Simulation summary

transition-state theory on r²SCAN+rVV10 (no better than guessing on published processes) gives the initial uptake of bis(ethylbenzene)molybdenum after the inhibitor acetic acid (100 Pa; a full layer wherever it stays) on Mo(110) (clean) vs. a-SiO2 (4.1 OH nm⁻²) (precursor pressure of 10 Pa) (remark: this method missed its lab check on sticking probabilities; first steps on ideal surfaces, not a film's selectivity; one patch of a glass that a learned potential made; the limits are for a further step that takes 1 s or no time; the slab has a lower form; this approach missed its lab check on selectivity; uptake on SiO2 is rough) a lower limit of log10 of the uptake-rate ratio Mo(110)/SiO2 at 150 °C of 0.9 and an upper bound on log10 of the uptake-rate ratio, Mo(110) to SiO2, at 150 °C of 2.6.